crystal, symmetry, method, result
MoPt2, Cmcm, r²SCAN, principal EFG component Vzz at the Mo site 4.53 ×10²¹ V/m²; Mo-site field-gradient asymmetry parameter 0.77; absolute value of the nuclear quadrupole coupling constant of molybdenum 2.41 MHz; Mo NQR frequency ν_NQR (highest line) 0.662 MHz
Bi2MgMnO6, P21/c, r2SCAN+U, principal EFG component Vzz at the Bi site -10.3 ×10²¹ V/m²; Bi-site field-gradient asymmetry parameter 0.78; absolute value of the nuclear quadrupole coupling constant of bismuth 105 MHz; Bi NQR frequency ν_NQR (highest line) 16.7 MHz; principal EFG component Vzz at the Mg site 0.39 ×10²¹ V/m²; Mg-site field-gradient asymmetry parameter 0.78